Simulation summary

compound & space group & functional & result \\
\hline
Ti$_{4}$SnP$_{2}$S & P$\bar{6}$m2 & r²SCAN & interband contribution to ε$_{2}$ at 0.5 eV 58; interband contribution to ε$_{2}$ at 0.75 eV 44; interband contribution to ε$_{2}$ at 1 eV 33; interband contribution to ε$_{2}$ at 1.25 eV 28; interband contribution to ε$_{2}$ at 1.5 eV 28; interband contribution to ε$_{2}$ at 2 eV 14 \\
La2AgAu2 & P4/mbm & r²SCAN & interband contribution to ε$_{2}$ at 0.5 eV 91; interband contribution to ε$_{2}$ at 0.75 eV 48; interband contribution to ε$_{2}$ at 1 eV 26; interband contribution to ε$_{2}$ at 1.25 eV 23; interband contribution to ε$_{2}$ at 1.5 eV 14; interband contribution to ε$_{2}$ at 2 eV 9.0 \\
LaMgIrO$_{6}$ & P312 & r²SCAN & interband contribution to ε$_{2}$ at 3 eV 2.7; interband contribution to ε$_{2}$ at 5 eV 0.26 \\
Mg5AgIn & P4/mmm & r²SCAN & interband contribution to ε$_{2}$ at 0.5 eV 58; interband contribution to ε$_{2}$ at 0.75 eV 65; interband contribution to ε$_{2}$ at 1 eV 35; interband contribution to ε$_{2}$ at 1.25 eV 32; interband contribution to ε$_{2}$ at 1.5 eV 34; interband contribution to ε$_{2}$ at 2 eV 14 \\